{"compound": "InGaZnO₄ (amorphous)", "system": "reaction In-O + HBr → In-Br + H-O of one molecule with one In-O bond, one 2.08 Å bond taken as typical, In (attacked, 6 O neighbours) and O (leaving, 2 Ga and 2 In neighbours at 104°, 122° and 131° to the bond), once reacted", "method": "r2SCAN+rVV10", "remark": "a learned potential made the glass; other bonds change too; the molecule falls apart with no barrier; the attacked bond doesn't fully break", "distance from the attacked In to the leaving O [Å]": 2.11, "distance from the attacked In to the molecule's Br [Å]": 2.72, "distance from the molecule's Br to the transferred H [Å]": 2.69, "distance from the leaving O to the transferred H [Å]": 1.00}